First-principles data

Task: estimate the r2SCAN result for Sr2Cu3Ga (space group Fmmm).
Answer: mean Bader charge (Sr) 1.36 e, mean Bader charge (Cu) -0.68 e and mean Bader charge (Ga) -0.68 e

Task: estimate the r2SCAN result for ZrRh2In2 (space group P-3m1).
Answer: mean Bader charge (Zr) 1.65 e, mean Bader charge (Rh) -1.17 e and mean Bader charge (In) 0.35 e

Task: estimate the r2SCAN result for Rb(H2SO4)(HSO4) (space group P21/c).
Answer: mean Bader charge (Rb) 0.93 e, mean Bader charge (H) 0.67 e, mean Bader charge (S) 4.04 e and mean Bader charge (O) -1.38 e

Q: What does r2SCAN give for L12 MnPd3?
A: The mean Bader charge (Mn) is 0.98 e and the mean Bader charge (Pd) is -0.33 e.